Calculated properties

Formula & Space group & Case & Functional & Remark & Result \\
\hline
hexagonal Fe$_{2}$CoPd & #187 & - & DFT (LDA) & - & density of states within about 0.2 eV of the Fermi level 1.177 states/eV per atom; mean Fermi velocity 2.321 10⁵ m/s; spin polarisation near the Fermi level -55.61 %; largest spin moment on one atom 2.546 μB \\
Ca8Zn6CdIn & Cmmm & - & optPBE-vdW & doubtful: it includes the strain energy of another functional's geometry & formation energy -0.3 eV/atom \\
orthorhombic BeHg$_{4}$Se$_{3}$S$_{2}$ & #44 & at a pressure of 4 GPa & DFT (r2SCAN) & - & lattice constant a 3.951 Å; lattice constant b 4.003 Å; lattice constant c 30.21 Å; density 7.732 g/cm³; mean distance to the nearest neighbour 2.463 Å; shortest distance from S to its first shell of neighbours 2.195 Å \\
Fe3Pd3Pt2Ni2 & Pm & - & EAM (force field) & - & shear modulus (Hill average) 42.61 GPa; Young's modulus (Hill average) 118.0 GPa; Poisson's ratio (Hill average) 0.385; longitudinal speed of sound in a polycrystal 4.202 km/s; transverse speed of sound in a polycrystal 1.819 km/s; elastic Debye temperature 261.4 K \\
rhombohedral CoGaB$_{2}$O$_{6}$ & #148 & spin polarisation off & DFT (r2SCAN) & doubtful: it includes the strain energy of another functional's geometry & energy relative to the ferromagnetic start -547.4 meV per Co atom \\
rhombohedral CoRh$_{3}$Sb$_{4}$S$_{4}$ & #146 & at the lattice parameters of CoRh$_{3}$As$_{4}$S$_{4}$ & DFT (r2SCAN) & - & mean electron effective mass 2.87 m_e \\
cubic Pd$_{7}$Sn & #225 & - & DFT (LDA) & doubtful: it includes the strain energy of another functional's geometry & formation energy -0.3 eV/atom \\
cubic MoPt$_{3}$ & #221 & (001)-plane biaxial strain: -0.75% & DFT (PBEsol) & - & net magnetic moment 0.4 μB/atom \\
cubic lanthanum yttriate & #221 & - & PET-MAD-S 1.6 (machine-learned potential) & - & volume 16 Å³/atom \\
tetragonal MnRhPd$_{6}$ & #123 & - & DFT (PBEsol) & doubtful & volume 14 Å³/atom \\
cubic Cs$_{2}$TlAlCl$_{6}$ & #225 & (111)-plane biaxial strain: -0.75% & hybrid DFT (HSE06) & doubtful & mean electron effective mass 0.44 m_e \\
AgCo7 & P-6m2 & - & hybrid DFT (HSE06) & doubtful: the cell isn't fully relaxed & net magnetic moment 1.8 μB/atom \\
rhombohedral Sc$_{3}$In$_{3}$SnSe$_{8}$ & #166 & - & DFT (r2SCAN) & - & volume 27 Å³/atom \\
monoclinic Cu$_{2}$MnSiS$_{3}$Se & #8 & at a pressure of 2.5 GPa & hybrid DFT (HSE06) & - & longest distance from Se to its first shell of neighbours 2.538 Å; change in volume -3.173 % \\
cubic Mg$_{2}$ScNbO$_{6}$ & #225 & - & DFT (PBEsol) & - & volume 12 Å³/atom \\
monoclinic Ti$_{8}$C$_{2}$N$_{3}$ & #12 & at a pressure of 12 GPa & CHGNet 0.3.0 (machine-learned potential) & - & volume 11 Å³/atom \\